| Formula | Symmetry | Functional | Nearest-neighbour Nb–O distance [angstrom] | Nearest-neighbour Pu–O distance [angstrom] | Nearest-neighbour K–O distance [angstrom] |
|---|---|---|---|---|---|
| potassium plutonium niobium oxide (K2PuNb3O12) | R-3m | r2SCAN+U | 1.95 | 1.99 | 3.05 |